Simulation summary

PbMgP2O8 (space group C2/m) was studied in r2SCAN, where its formation energy equals -2.20 eV/atom. Within OFR2, AlNbTi (space group P63/mmc) is found to have a formation energy of -0.35 eV/atom. Within LDA, Sc3Ru2Ni (space group P4/mmm) is found to have a formation energy of -0.58 eV/atom. AgLi (space group Fd-3m) was studied in r2SCAN, where its formation energy equals -0.11 eV/atom. TiKFrCl6 (space group F-43m) was studied in optB86b-vdW (remark: doubtful: it includes the strain energy of another functional's geometry), where its formation energy equals -2.02 eV/atom. D019 AlLa3 was studied in PBEsol, where its formation energy equals -0.22 eV/atom. Cs2CaH4 (space group I4/mmm) was studied in PET-MAD-S 1.6+D3(BJ) (machine-learned potential), where its formation energy equals -0.46 eV/atom. Within r2SCAN+D4, AgNaF2 (space group P63/mmc) is found to have a formation energy of -2.06 eV/atom. V3HfCN3 (space group Amm2) was studied in HSE06 (remark: doubtful: it includes the strain energy of another functional's geometry), where its formation energy equals -1.07 eV/atom. Mo2WO8 (space group P-3m1) was studied in r2SCAN (remark: doubtful: it includes the strain energy of another functional's geometry), where its formation energy equals -2.07 eV/atom. ZnPtRhY (space group F-43m) was studied in r2SCAN+D3(BJ), where its formation energy equals -0.79 eV/atom. Within rVV10, GaAl3N3As (space group P3m1) is found to have a formation energy of -0.96 eV/atom. TaHfB2 (space group Amm2) was studied in PBEsol, where its formation energy equals -0.82 eV/atom. CsAgC2 (space group P4/mmm) was studied in HSE06, where its formation energy equals 0.33 eV/atom. K2GaYO4 (space group P2/m) was studied in LDA, where its formation energy equals -2.52 eV/atom. Within SG4, Zr4SiGe3Te2Se2 (space group Fmm2) (remark: doubtful: it relaxed to a cell whose proportions differ from the given one's by over 8%) is found to have a formation energy of -1.03 eV/atom. dreyerite (BVO) was studied in LAK (remark: doubtful: it includes the strain energy of another functional's geometry), where its formation energy equals -2.21 eV/atom. ScKO2 (space group R3m) was studied in WC (remark: doubtful: it includes the strain energy of another functional's geometry), where its formation energy equals -2.82 eV/atom. Zn2Pb3S2Te3 (space group Cm) was studied in WC (remark: doubtful: it includes the strain energy of another functional's geometry), where its formation energy equals -0.34 eV/atom. RhSrGe3 (space group I4mm) was studied in AM05, where its formation energy equals -0.61 eV/atom. CdNa2OTe (space group P4/mmm) was studied in PBEsol, where its formation energy equals -0.97 eV/atom. Zn4SSe2Te (space group P4/mmm) was studied in PBEsol, where its formation energy equals -0.35 eV/atom. TiAg2Na2Se4 (space group C222) was studied in r2SCAN, where its formation energy equals -0.91 eV/atom. Within PBEsol, PdRu5Si4 (space group P4/mmm) is found to have a formation energy of -0.53 eV/atom.